First-principles data

When an isolated neutral Ag–Cd atom pair (lowest-lying state found, central collision (b = 0), energy in the centre-of-mass frame) is calculated with scalar-relativistic LDA (remark: not checked against measurements), the distance of closest approach r<sub>0</sub> at E = 1 eV is 2.066 angstrom, the distance of closest approach r<sub>0</sub> at E = 3 eV is 1.933 angstrom, the distance of closest approach r<sub>0</sub> at E = 10 eV is 1.722 angstrom, the distance of closest approach r<sub>0</sub> at E = 30 eV is 1.492 angstrom, the distance of closest approach r<sub>0</sub> at E = 100 eV is 1.217 angstrom and the distance of closest approach r<sub>0</sub> at E = 300 eV is 0.957 angstrom.
When an isolated neutral Ni–Nb atom pair (lowest-lying state found, central collision (b = 0), energy in the centre-of-mass frame) is calculated with scalar-relativistic ωB97M-V (remark: not checked against measurements), the distance of closest approach r<sub>0</sub> at E = 1000 eV is 0.601 angstrom and the distance of closest approach r<sub>0</sub> at E = 3000 eV is 0.4214 angstrom.